substrate-free HfO2 film with a thickness of 8 cation layers, cut parallel to the (001) plane of the polar Pca21 crystal, polar axis ∥ c, adsorbate-free, P+ and P− faces refer to the as-cut slab | r2SCAN+rVV10 (remark: not checked against measurements; the film left that phase as it relaxed, and what it became depends on the search) | surface excess energy per unit area relative to the parent crystal, averaged over both sides: 1.847 J m-2 | ΔE vs. bulk monoclinic (P21/c): 422.3 meV per cation | vacuum level on the side the polarization points toward minus that on the opposite side: 0.00 eV
a free-standing (001) film of 3 cation layers cut from polar orthorhombic (Pca21) ZrO2, polar axis c, bare, faces named by its polarization as cut | r2SCAN on r2SCAN+rVV10 geometries (remark: not checked against measurements; the film left that phase as it relaxed, and what it became depends on the search) | surface excess energy per unit area relative to the parent crystal, averaged over both sides: 1.415 J m-2 | ΔE vs. bulk monoclinic (P21/c): 835.9 meV per cation | vacuum level on the side the polarization points toward minus that on the opposite side: -0.02 eV
substrate-free Hf0.5Zr0.5O2 film with a thickness of 7 cation layers, cut parallel to the (011) plane of the polar Pca21 crystal, c-axis polarization, alternating hafnium and zirconium planes, uncovered surfaces | LDA on r2SCAN+rVV10 geometries (remark: not checked against measurements; includes the effect of the field from its faces' net charge; it may have no barrier to the lower form; only metastable) | surface excess energy per unit area relative to the parent crystal, averaged over both sides: 1.906 J m-2 | ΔE vs. bulk monoclinic (P21/c): 680.2 meV per cation